Q: What does r²SCAN, for the best-conducting or the mean polarisation give for CrB-type ScSi (remark: above a zero of ε1 at 1.55 eV that is too damped to count)?
A: The lowest plasmon energy (best-conducting or mean polarization) is 16.32 eV.

Q: What does r²SCAN+rVV10, for the best-conducting or the mean polarisation give for AgGe2SbTe4 [P4/mmm, tetragonal] (remark: above a zero of ε1 at 0.14 eV that is too damped to count)?
A: The lowest plasmon energy (best-conducting or mean polarization) is 16.55 eV.